DFT results

## BiAgCs2Br6 double perovskite, +2.4% biaxial strain in the (001) plane
PBEsol results
crystallographic density Dx: 4.885 g/cm^3
⟨dNN⟩: 3.021 Å
minimum first-shell distance around Ag: 2.667 Å
maximum first-shell bond length around silver: 2.859 Å
relative change in the (001) interplanar spacing: -1.648 %

## Mo2Co4VTa [P-4m2]
r2SCAN results
crystallographic density Dx: 10.74 g/cm^3
⟨dNN⟩: 2.518 Å
lattice parameter along the a axis: 4.128 Å
c-axis lattice parameter: 5.985 Å
average nearest-neighbor distance at the 8-coordinate V site: 2.506 Å

## NaRhCl6 [R-3]
r2SCAN results
crystallographic density Dx: 3.045 g/cm^3
⟨dNN⟩: 2.366 Å
lattice parameter along the a axis: 6.250 Å
first-shell ⟨d⟩ at the Cl site: 2.306 Å

## TaAl8 [I4/mmm]
PBEsol results
crystallographic density Dx: 4.545 g/cm^3
⟨dNN⟩: 2.784 Å
lattice parameter along the a axis: 8.703 Å
c-axis lattice parameter: 3.828 Å
average nearest-neighbor distance at the 12-coordinate Ta site: 2.809 Å

## Mg3Rh2 [P-3m1]
r2SCAN results
crystallographic density Dx: 5.219 g/cm^3
⟨dNN⟩: 2.613 Å
lattice parameter along the a axis: 4.407 Å
c-axis lattice parameter: 5.273 Å
first-shell ⟨d⟩ at the Mg site: 2.854 Å

## FeSi-type RuSi, +0.8% uniaxial strain along [110]
HSE06 results
crystallographic density Dx: 8.318 g/cm^3
⟨dNN⟩: 2.364 Å
minimum first-shell distance around Si: 2.359 Å
maximum first-shell bond length around silicon: 2.937 Å
mean lateral strain ε_lat: -0.208 %
observed: unstrained RuSi (FeSi type, P213): density 8.25 g/cm³

## UAg2O4 [Cmmm]
r2SCAN results
crystallographic density Dx: 7.416 g/cm^3
⟨dNN⟩: 2.166 Å
lattice parameter along the a axis: 6.087 Å
b: 10.98 Å
c-axis lattice parameter: 3.468 Å
average nearest-neighbor distance at the 6-coordinate Ag site: 2.534 Å

## CuBC4N4 [P-43m], +2% biaxial strain in the (110) plane
HSE06 results
crystallographic density Dx: 1.819 g/cm^3
⟨dNN⟩: 1.280 Å
minimum first-shell distance around C: 1.152 Å
maximum first-shell bond length around carbon: 1.153 Å
relative change in the (110) interplanar spacing: -2.791 %
observed: unstrained CuBC4N4 (P-43m): density 1.849 g/cm³ (from X-ray cell)